1. triclinic ordered LiSbSe1.5S0.5 in P1, no. 1: DFT-PBEsol ρ 4.984 g/cm3, mean nearest-neighbour distance 2.687 Å, lattice parameter a 5.554 Å, b 5.582 Å, unit-cell parameter c 6.886 Å, average nearest-neighbor distance around S (CN = 6) 2.766 Å
2. monoclinic NbTa2Se2Te4 in Cm, no. 8, neutral selenium-on-tantalum antisite (6-fold site), 27-atom cell, chemical potentials of the pure elements: PBE+D3(BJ) formation energy 2.29 eV
3. trigonal ordered CdS0.5Se0.5 in P3m1, no. 156: revTPSS calculated band-gap energy 0.88 eV
4. tetragonal ordered Sn0.5Si0.5O2 (100) surface in P-42_1m, no. 113, slab thickness = 4.5 Å: RPBE (remark: doubtful: it includes the strain energy of another functional's geometry) surface energy γ 0.11 J/m2
5. rhombohedral Ca2NI in R-3m, no. 166, neutral nitrogen vacancy, 28-atom cell, chemical potentials of the pure elements: DFT (LDA) (remark: doubtful: it includes the strain energy of another functional's geometry) formation energy 3.84 eV
6. tetragonal rubidium molybdenum ruthenium arsenide (RbMoRuAs2) in I-4m2, no. 119, (100) surface, slab thickness = 5.8 Å: DFT-PBEsol (remark: doubtful: it includes the strain energy of another functional's geometry) surface energy γ 1.26 J/m2
7. hexagonal Ni6PSn2 in P-62m, no. 189: DFT-PBEsol density of states within about 0.4 eV of the Fermi energy 0.293 states/eV per atom
8. cubic Ti4CN3 in Pm-3m, no. 221, sulfur-for-carbon substitution, site fraction 1/4: DFT-PBEsol (remark: doubtful) substitutional energy 0.96 eV